First-principles data

## SnO2 in C2/m
DFT-r2SCAN results
density ρ: 6.74 g/cc
E_compound − E_competing phases: 29 meV per atom
E_coh per atom: 4.82 eV per atom
experiment: SnO2 (P42/mnm): density 6.99 g/cm³, cohesive energy 330 kcal/mol, or 4.77 eV per atom (atomization energy per formula unit)

## Cd2Ge2Te3Se in No. 160
r²SCAN+rVV10 results
total magnetic moment per atom: 0.00 μB/atom

## iron oxybromide (FeOBr) in No. 59
r²SCAN+U with the gap of HSE06, with independent particles results
film extinction coefficient at 365 nm: 0.73
real part of the film's complex refractive index at 365 nm: 2.83

## LiInAlGeSb in No. 160
r²SCAN+rVV10 results
ΔEf: -0.27 eV per atom

## PHF4 in Fmm2
r²SCAN+rVV10 results
ΔEf: -2.28 eV per atom

## Sc2O in No. 141
DFT-r2SCAN results
cell volume per atom: 15.5 Å^3/atom

## Sc9Mo8Re3Ge4Si12 in No. 6, element: Ge
a learned potential, harmonic, on a structure that the potential relaxed and DFT didn't results
MLIP-predicted lowest ω_opt(Γ) (< 0 if imaginary): 76 cm^-1
ML-potential frequency of the top Gamma-point phonon excluding the LO shift: 435 cm^-1
MLIP-predicted frequency of the softest cell-doubling mode (negative for an unstable mode): 46 cm^-1
imaginary soft-mode frequency from an ML potential (most negative value, 0 if none): 0 cm^-1
phonon ω_max (MLIP): 437 cm^-1
average vibrational frequency calculated with a machine-learned force field: 251 cm^-1

## Sr3Pd in No. 62
r²SCAN, from the optical spectrum results
Drude plasma energy ħω_p: 1.96 eV

## Ti5Ge2Si in I4/mcm
DFT-r2SCAN results
density ρ: 5.51 g/cc
E_compound − E_competing phases: 5 meV per atom
E_coh per atom: 5.24 eV per atom
density of states at the Fermi energy: 0.59 per eV per atom

## PbPtO2 in No. 63
Meep, on r²SCAN with the gap of HSE06 results
wire-grid polarizer extinction ratio at 248 nm: 32.1 dB
pass-axis transmittance of the wire grid at 248 nm: 45 %

## Sr2CaHgHf2ZrTiO12 in No. 1, temperature: 300
DFT-HSE06 results
HSE06 lattice thermal conductivity κ_lat in the c direction at 300 K from the phonon Boltzmann equation: 1.68 W m-1 K-1

## BiSb3Te6 in No. 166, temperature: 600, bands: hse06, carriers: holes, doping: 19
perturbation theory (r²SCAN) results
optical dielectric constant (AMSET input): 33.2